Calculated properties

Compound & Functional & Remark & Log10 of the desorption rate constant in s⁻¹ (200 °C) & Log10 of the desorption rate constant in s⁻¹ (300 °C) & Log10 of the desorption rate constant in s⁻¹ (400 °C) \\
\hline
AlH2(N(CH3)2) adsorbed on Al/Cu-terminated η2-CuAl(001) (axes b < c < a) & detailed balance with unit sticking on r2SCAN+rVV10//rev-vdW-DF2 & the same calculation in rev-vdW-DF2 missed its lab check on binding energies & -11.7 & -6.5 & -2.9 \\